Computed values

According to r2SCAN+U, triclinic Ti6O11 (space group P-1, No. 2) has an effective density of states in the valence band at 300 K of 1.6e+20 cm^-3, a splitting between the top valence band and the next same-spin band of 0.04 eV and a magnitude of the VBM offset between spin channels of 0.20 eV.
According to r2SCAN+rVV10, monoclinic GeOF2 (space group P2_1, No. 4) has an E_above_hull of 57 meV/atom, a cohesive energy of 4.44 eV/atom and a mass per unit volume of 3.93 g/cm^3.
At the r2SCAN meta-GGA level, orthorhombic Y3ScZn2 (space group Pmc2_1, No. 26) shows an absorption cross section per unit volume of a small sphere in water from 400 to 700 nm of 18 μm²/μm³ and an absorption cross section per unit volume of a small sphere in water from 700 to 1350 nm of 5.1 μm²/μm³.
According to r2SCAN+rVV10, orthorhombic SrLa2Te4 (space group Imma, No. 74) has an electron effective mass of 0.46 m_0.
According to r2SCAN meta-GGA, tetragonal YIrPdSi2 (space group I-4m2, No. 119) has a resistivity–mean free path product along the worst axis of 18.3 ×10⁻¹⁶ Ω m².
At the r2SCAN meta-GGA level, tetragonal Sr3LaSi8 (space group P-4m2, No. 115) shows an absorption cross section per unit volume of a small sphere in water from 400 to 700 nm of 20 μm²/μm³ and an absorption cross section per unit volume of a small sphere in water from 700 to 1350 nm of 5.8 μm²/μm³.
At the r2SCAN meta-GGA level, Ru2MnSi (space group P4/mmm) shows a 450 nm reflectance of 48 %, a 550 nm reflectance of 51 %, a 633 nm reflectance of 52 % and a 650 nm reflectance of 53 %.
At the r2SCAN meta-GGA level, KNaYF5 (space group C2/c) shows a K 3p PDOS per atom integrated over occupied states of 6.0, a centre of gravity of the occupied K 3p states with respect to the top of the valence band of -9.39 eV, an Y 4d PDOS per atom integrated over occupied states of 1.0, a centre of gravity of the occupied Y 4d states with respect to the top of the valence band of -1.43 eV, a F 2p PDOS per atom integrated over occupied states of 5.7 and a centre of gravity of the occupied F 2p states with respect to the top of the valence band of -0.73 eV.
According to r2SCAN meta-GGA, tetragonal Y2RhSn (space group P4/mmm, No. 123) has a real permittivity ε′ at 633 nm of -0.14 and an imaginary part of the dielectric function at 633 nm of 22.
At the r2SCAN meta-GGA level, Pd6Pt2Al (space group C2/m) shows a free-carrier plasma energy without interband screening of 5.13 eV, a smallest eigenvalue of the unscreened plasma frequency tensor of 3.84 eV, a ħω of the lowest plasmon of 23.34 eV, a −ε_1/ε_2 at 633 nm of 0.67, an α_s (opaque sample) of 28 % and a visible light transmittance of a 10 nm film of 23 %.
According to r2SCAN+rVV10, LiTl2PaTe4 (space group P2/m) has an average QTAIM charge of Li of 0.90 e, an average QTAIM charge of Tl of 0.47 e, an average QTAIM charge of Pa of 1.87 e and an average QTAIM charge of Te of -0.93 e.
At the r2SCAN+rVV10 level, C4H8I2N4Zn (space group P21/c) shows a H 1s PDOS per atom integrated over occupied states of 0.6, a centre of gravity of the occupied H 1s states with respect to the top of the valence band of -5.57 eV, an I 5p PDOS per atom integrated over occupied states of 5.7 and a centre of gravity of the occupied I 5p states with respect to the top of the valence band of -0.59 eV.